Computed values

| formula | symmetry | method | heat of formation [eV atom⁻¹] |
|---|---|---|---|
| NaPb2Se3 | Immm | r2SCAN meta-GGA | -0.75 |
| LaBiMn₂O₆ | #146 | GGA-PBE | -2.00 |
| MgBe₅N₄ | #186 | GGA-PBE | -0.98 |
| cotunnite-type BaBrCl | - | r2SCAN+rVV10 | -2.75 |